At the TASK level, an O vacancy near the interface of orthorhombic HfO2(100) on amorphous Al2O3 (4.2 Å into the amorphous Al2O3 from interface 1, at a site bonded to 3 Al) (remark: one site in one model; a metastable level in HSE06; not converged with the cell's size; a lower structure may be missing; the same calculation in HSE06 missed its lab check) shows a transition level above valence band of orthorhombic HfO2 (+2/+1) of 4.12 eV.